According to r2SCAN, Na3Cu4S4 (Pbam, no. 55) has a states at the Fermi level per eV per atom of its element (Cu 3d) of 0.38 and a states at the Fermi level per eV per atom of its element (S 3p) of 0.39.

At the r2SCAN level, Mg3RhGa3 (C2/m, no. 12) shows a states at the Fermi level per eV per atom of its element (Rh 4d) of 0.41, a states at the Fermi level per eV per atom of its element (Ga 4s) of 0.059 and a states at the Fermi level per eV per atom of its element (Ga 4p) of 0.46.

According to r2SCAN, CaAgAuGa2 (Imm2, no. 44) has a states at the Fermi level per eV per atom of its element (Ca 3d) of 0.51, a states at the Fermi level per eV per atom of its element (Ag 4d) of 0.077, a states at the Fermi level per eV per atom of its element (Au 5d) of 0.096, a states at the Fermi level per eV per atom of its element (Ga 4s) of 0.060 and a states at the Fermi level per eV per atom of its element (Ga 4p) of 0.55.

According to r2SCAN+rVV10, Ba3Au3P2 (Cmcm, no. 63) has a states at the Fermi level per eV per atom of its element (Ba 5d) of 0.41, a states at the Fermi level per eV per atom of its element (Au 5d) of 0.035 and a states at the Fermi level per eV per atom of its element (P 3p) of 0.23.

According to r2SCAN, Zr5Sn3Sb (P6_3/mcm, no. 193) has a states at the Fermi level per eV per atom of its element (Zr 4d) of 0.60, a states at the Fermi level per eV per atom of its element (Sn 5s) of 0.004, a states at the Fermi level per eV per atom of its element (Sn 5p) of 0.082, a states at the Fermi level per eV per atom of its element (Sb 5s) of 0.009 and a states at the Fermi level per eV per atom of its element (Sb 5p) of 0.15.

At the r2SCAN level, Ti3C2O (C2/m) shows a states at the Fermi level per eV per atom of its element (Ti 3d) of 0.63, a states at the Fermi level per eV per atom of its element (C 2p) of 0.075 and a states at the Fermi level per eV per atom of its element (O 2p) of 0.10.

At the r2SCAN level, Ca2AgSn (P4/mmm) shows a states at the Fermi level per eV per atom of its element (Ca 3d) of 0.28, a states at the Fermi level per eV per atom of its element (Ag 4d) of 0.031, a states at the Fermi level per eV per atom of its element (Sn 5s) of 0.032 and a states at the Fermi level per eV per atom of its element (Sn 5p) of 0.57.

At the r2SCAN+rVV10 level, Sn3TeSe2 (Immm, no. 71) shows a states at the Fermi level per eV per atom of its element (Sn 5s) of 0.004, a states at the Fermi level per eV per atom of its element (Sn 5p) of 0.022, a states at the Fermi level per eV per atom of its element (Te 5s) of 0.003, a states at the Fermi level per eV per atom of its element (Te 5p) of 0.011 and a states at the Fermi level per eV per atom of its element (Se 4p) of 0.006.